Computed values

compound & case & theory & remark & result \\
\hline
As on Ga's site near the interface of Al2O3 on cation-terminated In0.5Ga0.5As(001) & 0.6 Å into the In0.5Ga0.5As from interface 1, the upper cation-terminated (001) face of In0.5Ga0.5As against Al2O3, at a site bonded to 2 As + 2 O, Fermi level at the VBM of In0.5Ga0.5As, against grey As and α-Ga & r2SCAN & one site in one model; not converged with the cell's size; not checked against measurements & E_f (q = +1) 1.85 eV; E_f (q = 0) 1.84 eV \\
SiH3SiH2 adsorbed on Si-terminated CoSi2(111) precovered with 2.7 Me-amd per nm² & 1.49 nm² cell, Me-amd: N,N'-dimethylacetamidinate & optB88-vdW//rev-vdW-DF2 & the same calculation in rev-vdW-DF2 missed its lab check on clean surfaces; the layer rearranges into a higher form than its reference, and a lower one may exist; the layer has a lower arrangement that the search missed & ΔE_form (ref. SiH4(g) and H2(g)) -0.70 eV \\
CHCHCCHCH on the (100) surface of rhodium & - & r²SCAN+rVV10//rev-vdW-DF2 & the same calculation in rev-vdW-DF2 missed its lab check & ΔE_form (ref. CH4(g) and H2(g)) 4.15 eV \\
SiH3 on iPr-dad-precovered Co/Si-terminated CoSi(100) (0.6 iPr-dad/nm²) & 1.56 nm² cell, iPr-dad: 1,4-diisopropyl-1,4-diazabutadiene & r²SCAN+rVV10//rev-vdW-DF2 & the same calculation in rev-vdW-DF2 missed its lab check on clean surfaces; the energy of spin polarization is rev-vdW-DF2's; the slab's lower magnetic state isn't used & ΔE_form (ref. SiH4(g) and H2(g)) -1.63 eV \\
fluorine substituting for oxygen in amorphous gallium zinc oxide with Ga:Zn = 2:1 & O site originally coordinated by two Ga (1.84, 1.88 Å) and one Zn (1.96 Å), Fermi level at the CBM, referenced to ½F2 and ½O2 & HSE06 & a learned potential made the glass; not checked against measurements; one site in one model & E_f (q = -1) 0.49 eV \\
H_i near the a-HfO2/a-SiO2 interface & depth of 1.8 Å in amorphous HfO2 from interface 1, 1 O neighbor(s) in charge state +1, 2 Hf neighbor(s) in charge state -1, EF = E_VBM of a-HfO2, referenced to molecular H2 & r2SCAN & one site in one model; its depth differs with its charge; not checked against measurements & E_f (q = +1) -2.32 eV \\
CCHCHCCCHCHC on the (111) surface of platinum & - & rev-vdW-DF2 & this method missed its lab check & ΔE_form (ref. CH4(g) and H2(g)) 8.86 eV \\
zinc substituting for hafnium near the interface of amorphous HfO2 on amorphous InGaZnO4 & 0.5 Å inside a-HfO2 from interface #2, 8 oxygen neighbours, Fermi level at the amorphous InGaZnO4 VBM, relative to bulk hcp Zn and hcp Hf & HISS & one site in one model; a hybrid's energy for a metal is a doubtful reference; not checked against measurements & E_f (q = -1) 12.32 eV; E_f (q = -2) 14.54 eV \\
CH3CH2O adsorbed on C6H6-precovered Mo(110) with 1.7 C6H6 per nm² & 1.75 nm² surface supercell & rev-vdW-DF2 & this method missed its lab check on clean surfaces & ΔE_form with CH4, H2O and H2 gases as the energy reference -0.04 eV \\
nitrogen substituting for oxygen near the interface of amorphous HfO2 on amorphous InGaZn4O7 & 5.5 Å into the amorphous HfO2 from interface 2, at a site bonded to 4 Hf, Fermi level at the VBM of amorphous InGaZn4O7, against N2 molecules and O2 molecules & HISS & one site in one model; includes a wider rearrangement of the stack; not converged with the cell's size; not checked against measurements & E_f (q = +5) -9.09 eV; E_f (q = +4) -6.39 eV; E_f (q = +3) -3.30 eV; E_f (q = +2) -0.40 eV; E_f (q = +1) 2.62 eV \\
interstitial hydrogen near the interface of a HfO2/SiO2 stack on Si0.75Ge0.25(001) strained to the Si lattice & 0.3 Å into the amorphous SiO2 from interface 4, the lower (001) face of Si0.75Ge0.25 against SiO2, bonded to 1 O at charge +1, bonded to 1 Si at charge -1, Fermi level at the VBM of Si0.75Ge0.25, against H2 molecules & HISS & one site in one model; its rebonding leaves an atom further out short of a bond; not checked against measurements & E_f (q = 0) 1.22 eV \\
nitrogen substituting for oxygen near the interface of amorphous HfO2 on amorphous InGa3Zn2O8 & 0.6 Å into the amorphous InGa3Zn2O8 from interface 1, at a site bonded to 1 Ga + 1 Hf + 1 Zn, Fermi level at the VBM of amorphous InGa3Zn2O8, against N2 molecules and O2 molecules & HSE06 & one site in one model; includes a wider rearrangement of the stack; not converged with the cell's size; an unsure charge correction; not checked against measurements & E_f (q = +5) -8.33 eV \\